First-principles data

With r2SCANh, we obtain for V3Ba2O9 (P21) a calculated HOMO-LUMO energy gap ΔEHL of 2.136 eV and a largest on-site spin moment of 0.787 Bohr magnetons. Calculations on SrCaInN (Cmcm) with DFT-r2SCAN yield a ΔEf of -0.77 eV per atom. With DFT-r2SCAN, we obtain for FeMnCaGe2(100) surface (I-4m2) (7.7-Å-thick slab) a DOS within ~0.2 eV of EF of 0.509 states/eV per atom, an electron spin polarization in an energy window around EF of 7.66 % and a largest on-site spin moment of 3.460 Bohr magnetons. Calculations on the point defect Pd_Zn× in Zn2Cu2PdTi2 (R-3m) (relative to the pure elements, supercell of 28 atoms) with DFT-PBEsol (remark: doubtful: the cell isn't fully relaxed) yield a ΔEf of -0.09 eV. Calculations on the point defect V_Ba× in Sr7Ba2 (P-31m) (27 atoms/cell) with r2SCAN+D4 (remark: doubtful: the moment doesn't fit the electron count, so bands are partly filled on this k-mesh) yield a net spin magnetisation per cell of 8.414 Bohr magnetons and a largest on-site spin moment of 0.397 Bohr magnetons. With r2SCAN+SOC, we obtain for the point defect Se_B in InNiRh2B (P2/m) (1/6 substitution) an energy of substitution of 2.58 eV. With MGGAC, we obtain for Al3In2RhY3(10-10) surface (P-62m) (12.3-Å-thick slab) a DOS within ~0.2 eV of EF of 0.645 states/eV per atom. With DFT-HSE06, we obtain for the point defect V_Y× in AlAgYCa (F-43m) (32 atoms/cell) a DOS within ~0.4 eV of EF of 0.479 states/eV per atom. Calculations on the point defect V_Cl× (6-fold site) in CsCl2 (I4/mmm) (30 atoms/cell) with DFT-PBEsol yield a calculated HOMO-LUMO energy gap ΔEHL of 0.730 eV. With DFT-r2SCAN, we obtain for the point defect Ba_Sr in ZnRh2Sr3 (R-3c) (1/12 substitution) an energy of substitution of 0.00 eV. With HSE06+D3, we obtain for TaVSe5 (Pmn21) a ρ of 4.741 g cm⁻³, a nearest-neighbor distance averaged over all atoms of 2.297 angstrom, a length of lattice vector a of 4.597 angstrom, a cell parameter along the c axis of 14.81 angstrom, an average nearest-neighbor distance around V (CN = 5) of 2.390 angstrom and an average nearest-neighbor distance around Ta (CN = 5) of 2.494 angstrom. Calculations on the point defect Cr_Ti in rock salt TiC (Fm-3m) (1/16 substitution) with PET-OMat-S (machine-learned potential) yield an energy of substitution of 2.04 eV. Calculations on a (100) film of Rb2NaMnF6 (about 12 Å thick, with Br for the outermost F) with HSE12 yield a largest on-site spin moment of 4.080 Bohr magnetons. With r2SCAN+SOC, we obtain for Cu4Au5Mg(110) surface (P4/mmm) (9.0-Å-thick slab) (remark: doubtful) a DOS within ~0.2 eV of EF of 0.235 states/eV per atom. With DFT-PBEsol, we obtain for RuCaSrBaO6 (F-43m) (remark: not the ground state) a DOS within ~0.4 eV of EF of 0.402 states/eV per atom, an electron spin polarization in an energy window around EF of 54.71 %, a maximum zone-centre phonon frequency ω_max of the modelled cell of 779.0 cm-1 and a largest on-site spin moment of 0.994 Bohr magnetons. Calculations on the (100) surface of SrCuNiF6 (C2) (8.1 Å film) with DFT-HSE06 yield a surface energy of 0.46 J/m^2. With HISS, we obtain for the point defect V_Sc× (site 2 of 4) in Al3Sc4N7 (Cm) (42 atoms/cell) a calculated HOMO-LUMO energy gap ΔEHL of 0.000 eV and a largest on-site spin moment of 0.712 Bohr magnetons. With DFT (LDA), we obtain for the point defect Si_Al in Al2CuRh (Fm-3m) (1/16 substitution) a DOS within ~0.4 eV of EF of 0.361 states/eV per atom. With PET-OMAD-S (machine-learned potential), we obtain for the point defect Ga_Sb in La3Sb (Pm-3m) (1/8 substitution) an energy of substitution of 1.41 eV. Calculations on Pd3RuSc4 (P4/mmm) with DFT-r2SCAN yield a length of lattice vector a of 3.268 angstrom, a cell parameter along the c axis of 13.05 angstrom, a ρ of 7.150 g cm⁻³, a nearest-neighbor distance averaged over all atoms of 2.803 angstrom and a minimum distance between any two atoms of 2.770 angstrom. Calculations on the point defect Ag_Zn (4-fold site) in Zn2Au2Sr (Cmme) (1/12 substitution) with DFT-PBEsol yield a length of lattice vector a of 6.463 angstrom, a unit-cell edge length b of 6.433 angstrom, a cell parameter along the c axis of 10.07 angstrom, an average nearest-neighbor distance at the 4-coordinate dopant site of 2.729 angstrom and a relative change in volume per atom of 0.641 %. Calculations on the point defect C_i× in Al9CuMo2 (P312) (relative to the pure elements, supercell of 36 atoms) with DFT-HSE06 (remark: doubtful: it includes the strain energy of another functional's geometry) yield a ΔEf of 0.96 eV. Calculations on Sn4Rh(110) surface (I41/acd) (8.9-Å-thick slab) with DFT-HSE06 yield a calculated bandgap of 0.00 eV. With HSE06+D3, we obtain for a sheet of Zr2Se3Te (Cc) (1 layer) a nearest-neighbor distance averaged over all atoms of 2.713 angstrom, a thickness t measured between outermost atomic centres of 3.389 angstrom, a length of lattice vector a of 6.639 angstrom and a unit-cell edge length b of 7.668 angstrom.